Computed values

HSE06 predicts that TlFe(SO4)2 (space group #148) has a calculated band gap of 3.21 eV. HSE06 predicts that C10H10N5O6V (space group #2) has a calculated band gap of 3.99 eV. HSE06 gives YScWO6 (space group #163) a calculated band gap of 4.84 eV. r2SCAN+rVV10 gives CsSrInBr6 (space group #149) a calculated band gap of 3.38 eV. r2SCAN+rVV10 gives Cs5Se2I (space group #140) a calculated band gap of 2.10 eV. HSE06 predicts that Nb9VO25 (space group I-4) has a calculated band gap of 3.51 eV. HSE06 gives NiTeSe2 (space group #4) a calculated band gap of 1.34 eV. GW (G₀W₀@r2SCAN) predicts that Sr2RhTaO6 (space group #87) has a calculated band gap of 2.99 eV. HSE06 predicts that olivine-type NaYbGeO4 has a calculated band gap of 5.00 eV. HSE06 predicts that LaIrGeSi (space group #63) has a calculated band gap of 0.00 eV. HSE06 predicts that LiCaRhF6 (space group #163) has a calculated band gap of 4.74 eV. r2SCAN+rVV10 gives Rb4Pu3ZrS8 (space group #166) a calculated band gap of 0.00 eV.